Computed values

| formula | system | functional | remark | log10 of an upper bound on the rate constant in s⁻¹ (300 °C, in 100 Pa of N2) |
|---|---|---|---|---|
| gas-phase reaction WOBr → WBr + O | - | a collision-limit estimate on r2SCAN-D4//PBE0-D3(BJ) with Lindemann falloff | not checked against measurements | -56.0 |
| gas-phase reaction Pt(CH2CHCH2)2 → PtH(CH2CHCH2) + CH2CCH2 | - | transition-state theory on CCSD(T)//PBE0-D3(BJ) with Lindemann falloff | the same calculation in ωB97M-V missed its lab check on main-group rates; the saddle lies below the separated products; a bond opens before this saddle, over an unknown barrier | -4.7 |
| gas-phase reaction cyclo[C(CH3)(SiCl3)CHCHCHCH] → MeCp + SiCl3 | - | a collision-limit estimate on r2SCAN-D4//PBE0-D3(BJ) with Lindemann falloff | not checked against measurements | -3.4 |
| gas-phase reaction AlBr2I → AlBrI + Br | - | a collision-limit estimate on PBE0-D3(BJ) with Lindemann falloff | not checked against measurements | -21.9 |
| gas-phase reaction Cl2 → 2 Cl | - | a collision-limit estimate on PBE0-D3(BJ) with Lindemann falloff | not checked against measurements | -15.1 |
| gas-phase reaction WOI3 → WI3 + O | - | a collision-limit estimate on CCSD(T)//PBE0-D3(BJ) with Lindemann falloff | not checked against measurements | -45.8 |
| gas-phase reaction CHICO → CHI + CO | - | a collision-limit estimate on PBE0-D3(BJ) with Lindemann falloff | not checked against measurements; a ground state's spin is unsure | -14.2 |
| gas-phase reaction Al(N(CH3)2)2(iPr-amd) → Al(N(CH3)2)(iPr-amd) + N(CH3)2 | iPr-amd: N,N'-diisopropylacetamidinate | a collision-limit estimate on PBE0-D3(BJ) with Lindemann falloff | not checked against measurements | -13.9 |
| gas-phase reaction Al(EtCp)Cl2 → AlHCl2 + cyclo[C(CHCH3)CHCHCHCH] | - | transition-state theory on ωB97M(2)//PBE0-D3(BJ) with Lindemann falloff | the same calculation in ωB97M-V missed its lab check on main-group rates; a bond opens before this saddle, over an unknown barrier | -4.9 |
| gas-phase reaction PtF2 → PtF + F | - | a collision-limit estimate on PBE0-D3(BJ) with Lindemann falloff | not checked against measurements; spin-orbit coupling is treated only roughly | -27.6 |
| gas-phase reaction Al(CH2CHCH2)(CH3)2 → AlH(CH3)2 + CH2CCH2 | - | transition-state theory on ωB97M-V//PBE0-D3(BJ) with Lindemann falloff | this method missed its lab check on main-group rates; a bond opens before this saddle, over an unknown barrier | -4.0 |
| gas-phase reaction Al(CH3)BrCl → AlBrCl + CH3 | - | a collision-limit estimate on r2SCAN-D4//PBE0-D3(BJ) with Lindemann falloff | not checked against measurements | -11.8 |